compound; symmetry; case; theory; remark; Eb,p (classical, CC diagram, q = -2 before capture) [eV]
beta-Ga2O3; C2/m; Li on Ga's site, on the Ga site with 4 O neighbours at a mean 1.84 Å, net spin 1 μB at charge -1 and 0 μB at charge -2, in a metastable form at charge -2; HISS; "the host also self-traps holes; from an extrapolated curve; such barriers missed their lab check, and real ones can be far lower"; 0.20